When Si: silicon with 1 C and 2 Si added, structure ff8e23 is calculated with PBEsol, the energy from the start is -1.08 eV.